First-principles data

With r2SCAN+rVV10, we obtain for N,N'-diisopropylformamidine adsorbed on bare Cu(111) (coverage 0.67 per nm², intact) a shortest N_ads–Cu_surf bond distance of 2.01 angstrom, a largest C-N bond length change, adsorbed minus free molecule of 0.034 angstrom and a largest N-H bond length change, adsorbed minus free molecule of 0.019 angstrom.